| formula | symmetry | functional | energy of mixing from InSb and InAs in the P63mc structure [meV/atom] |
|---|---|---|---|
| In3SbAs2 | Cmc21 | DFT (PBEsol) | 6.909 |